DFT results

orthorhombic Cs<sub>3</sub>O<sub>2</sub>Tl (space group Pmmn); r²SCAN+rVV10; m<sub>e</sub>*: 0.86 m_e
orthorhombic InSe<sub>4</sub>SnZn (space group Imma); r²SCAN+rVV10; CIE L*: 61; CIELAB a*: 0.00; CIELAB b*: -6; colour coordinate C* (CIELAB): 6
ZrCo2Sn2 (space group Pmmn); r2SCAN meta-GGA; Bader partial charge averaged over Zr sites: 1.46 e; Bader partial charge averaged over Co sites: -0.71 e; Bader partial charge averaged over Sn sites: -0.01 e
tetragonal AgPt<sub>6</sub>Zn (space group P4/mmm); r2SCAN meta-GGA; bare Drude plasma energy: 6.04 eV; lowest unscreened intraband plasma energy over electric-field directions: 5.99 eV; plasmonic FOM (−Re ε/Im ε) at 633 nm: 0.77; total solar absorptance of an opaque surface: 26 %; visible light transmission (VLT) through a 10 nm film: 21 %; width of the energy range where the principal components of Re ε differ in sign: 0.00 eV
hexagonal AuGdMg (space group P-62m); r2SCAN meta-GGA; per-atom electron population of the occupied Gd(5d) states: 2.4; DOS-weighted average of E − E<sub>F</sub> over occupied Gd 5d states: -2.10 eV; per-atom electron population of the occupied Gd(4f) states: 7.0; DOS-weighted average of E − E<sub>F</sub> over occupied Gd 4f states: -5.75 eV; per-atom electron population of the occupied Au(5d) states: 9.6; DOS-weighted average of E − E<sub>F</sub> over occupied Au 5d states: -5.14 eV
monoclinic Ag<sub>3</sub>Ga<sub>2</sub>Sr (space group C2/m); r2SCAN meta-GGA; imaginary part of the dielectric constant due to interband transitions at 0.5 eV: 80; imaginary part of the dielectric constant due to interband transitions at 0.75 eV: 53; imaginary part of the dielectric constant due to interband transitions at 1 eV: 50; imaginary part of the dielectric constant due to interband transitions at 1.25 eV: 34; imaginary part of the dielectric constant due to interband transitions at 1.5 eV: 20; imaginary part of the dielectric constant due to interband transitions at 2 eV: 10
rhombohedral Br<sub>6</sub>PuTh (space group R-3); r²SCAN+rVV10; effective DOS N<sub>v</sub> (T = 300 K): 1.5e+21 per cm³; VB1–VB2 splitting in the spin channel of the VBM: 0.00 eV
orthorhombic AuSe<sub>3</sub>Y<sub>4</sub> (space group Cmmm); r2SCAN meta-GGA; per-atom electron population of the occupied Y(4d) states: 2.1; DOS-weighted average of E − E<sub>F</sub> over occupied Y 4d states: -3.03 eV; per-atom electron population of the occupied Au(5d) states: 9.5; DOS-weighted average of E − E<sub>F</sub> over occupied Au 5d states: -5.31 eV; per-atom electron population of the occupied Se(4p) states: 4.6; DOS-weighted average of E − E<sub>F</sub> over occupied Se 4p states: -4.72 eV